With r2SCAN, we obtain for ordered Sn0.5Ge0.25Si0.25 (C2) a lowest q = 0 optical phonon frequency ν_opt (minus sign if imaginary) of 58.97 cm^-1.